* Sc3AsTe2 (R-3m, #166): r²SCAN+rVV10 shear modulus 47 GPa, Young's modulus 118 GPa
* PtGa (P2_13, #198): the Boltzmann equation for a metal (r²SCAN, scaled by Ziman's formula, with PBEsol's spin-orbit correction) phonon-limited resistivity at 77 K by Ziman's formula in r2SCAN, with any correction for spin-orbit coupling 6.72 μΩ cm
* Ag2BeSiS4 (I-4, #82): HSE06 with spin-orbit coupling where it matters, over all directions electron effective mass 0.29 electron masses
* Ag2BeGeS4 (I-4, #82): r2SCAN bulk modulus 71 GPa
* Lu3Pt4 (R-3, #148): r2SCAN bulk modulus 135 GPa
* V3W2O12 (Pbcn, #60): r²SCAN+U largest atomic moment 0.61 μB, magnetisation 0.13 T, size of the spin polarisation at Fermi level 100 %, lead of parallel spins over the best other order 9 meV per magnetic atom
* ScV2O6 (Cm, #8): r²SCAN+U (remark: the magnetic order is undecided) magnetic moment 0.11 μB per atom
* Sr5Zn6 (Cmmm): r2SCAN volume 29.7 Å³ per atom